Computed values

* (101) face of α-cristobalite (SiO2) bearing 4.9 single silanols (≡Si–OH) per square nanometre, reaction O-Ti(OtBu)3* + H2O → O-Ti(OH)(OtBu)2* + tBuOH (co-reactant's ligand exchange; following O-H* + Ti(OtBu)4 → O-Ti(OtBu)3* + tBuOH; the grafted Ti is bonded to one O of the surface), periodic cell with a 1.63 nm² cross section: HSE06-D3(BJ)//r2SCAN+rVV10 with a ωB97M-V cluster correction (remark: r2SCAN+rVV10 missed its lab check on barriers; a higher saddle may lie on the way) reaction barrier with respect to the adsorbed initial state 0.72 eV, barrier height measured from the separated reactants -0.03 eV, reverse barrier from the adsorbed products 0.31 eV, maximum rise in energy from any state to a later one on the full reaction and desorption profile 1.03 eV
* Ge(111) capped by a monolayer of Br, one on each topmost Ge, etch step (*Ge)3GeBr + H2O(g) → (*Ge)3Ge(OH) + HBr(g) (H2O replacing Br), lateral cell area of 1.25 nm²: rev-vdW-DF2//r2SCAN+rVV10 (remark: r2SCAN+rVV10 missed its lab check on barriers) energy barrier from the adsorbed state 1.24 eV, ETS − E_separated reactants 1.12 eV, reverse barrier from the adsorbed products 0.75 eV, effective activation energy Ea,eff (largest uphill climb from any state to a later one, desorption included) 1.24 eV
* bare monoclinic HfO2(-111), reaction MeOH → OMe* + H* (dissociative adsorption), periodic cell with a 1.31 nm² cross section: rev-vdW-DF2//r2SCAN+rVV10 (remark: r2SCAN+rVV10 missed its lab check on barriers) reaction barrier with respect to the adsorbed initial state 0.19 eV, barrier height measured from the separated reactants -1.21 eV, reverse activation energy 0.21 eV
* β-Si3N4(0001) with 6.0 Si-H and 6.0 NH per nm², etch step (*N)2(*NH)SiH + H2O(g) → (*N)2(*NH)Si(OH) + H2(g) (H2O replacing H), 1.50 nm² cell: HSE06-D3(BJ)//r2SCAN+rVV10 with a ωB97M-V cluster correction (remark: r2SCAN+rVV10 missed its lab check on barriers) activation energy Ea with respect to the adsorbed reactant state 1.83 eV, energy of the transition state with respect to the infinitely separated reactants 1.46 eV, reverse barrier from the adsorbed products 2.55 eV, largest forward energy span between any two states of the reaction profile, including desorption 1.83 eV
* Si(100)-(2×1):F with one F per dimer atom, etch step (*Si)2SiF2 + Br2(g) → (*Si)SiBrF2 + *SiBr (Br2 breaking the Si-Si back bond; once the site has reacted with 1 F2), periodic slab with a lateral area of 1.18 nm²: r2SCAN+rVV10 (remark: this method missed its lab check on barriers; a lower path may exist) activation energy Ea with respect to the adsorbed reactant state 0.64 eV, energy of the transition state with respect to the infinitely separated reactants 0.37 eV, reverse activation energy 1.80 eV, overall energy barrier (largest rise from any state to a later one) 0.64 eV